First-principles data

Q: What does SOGGA give for the (11-20) surface of Cl₆InNiRb [P312] (film 12.7 angstroms in thickness)?
A: The net magnetic moment μ is 0.22 Bohr magnetons per atom.

Q: What does r2SCAN meta-GGA give for a neutral vacant potassium site in KNaRbSb [F-43m] (32-atom supercell)?
A: The average outward displacement of the defect's nearest neighbors is -0.312 Å and the maximum displacement of a host atom from its unrelaxed position is 0.739 Å.

Task: estimate the GGA-PBEsol result for the (110) surface of Ag2ClBr [I-42d] (10.6 Å film).
Answer: surface formation energy 0.06 J m⁻²

Q: What does GGA-PBEsol give for gallium on the silicon site in a sheet of SiS₂ (silicon disulfide) (6.25% Ga doping) (remark: doubtful)?
A: The total spin moment m_s of the cell is 0.463 Bohr magnetons and the maximum local spin moment is 0.025 Bohr magnetons.

Q: What does r2SCAN meta-GGA give for Lu substituting for Sc (14-fold site) in Sc2Pd [Fd-3m] (1 in 16)?
A: The a is 12.48 Å, the mean distance between the dopant and its 2 nearest neighbours is 2.912 Å and the change in average atomic volume is 0.779 %.

Task: estimate the r2SCAN+D3(BJ) result for the (100) surface of K₂CN₂ (potassium carbodiimide) [C2/m] (film 5.4 angstroms in thickness) (remark: doubtful).
Answer: computed E_gap 2.39 eV

Task: estimate the rVV10 result for a 2D sheet of CoITe [C2/m] (layer number N = 1).
Answer: ΔH_f -0.17 eV/atom

Task: estimate the HSE06 hybrid DFT result for the (010) surface of HgK₂Te₂ [C2/m] (film 3.5 angstroms in thickness).
Answer: E_vac − E_CBM 2.35 eV